Sc11Ge10 (I4/mmm, tetragonal) by GGA-PBEsol -> calculated band gap 0.00 eV
LiBiTe2 (R-3m, rhombohedral) by r2SCAN+rVV10 -> volume 29.3 Å³/atom